{"compound": "rhombohedral RbNdS2 (10-11)/cubic AlP (110) stack", "method": "r2SCAN+rVV10", "work of separation W_sep [J m⁻²]": 0.482, "shortest nearest-neighbour distance across the interface [Å]": 2.28, "interfacial dipole [eV]": -1.63}